DFT-r2SCAN gives S-for-Si substitution at the (101) twin interface in TiSi$_2$ with the C54 structure (replacing Si at 2.1 Å from the GB plane, one solute per 0.80 nm² of boundary, axes chosen so that a < b < c) (remark: not checked against measurements) a solute binding energy relative to a substitutional site in bulk TiSi$_2$, negative if bound of 0.29 eV.